* amorphous In-Ga oxide (In:Ga = 2:1), In atom (bonded to 6 O at 2.08 to 2.52 Å), defect-free, quenched sample 4: HSE06 on r2SCAN geometries (remark: such values missed their lab check, which had only other elements; a learned potential made the glass) ¹¹⁵In quadrupole coupling C_Q (eQV_zz/h) 323 MHz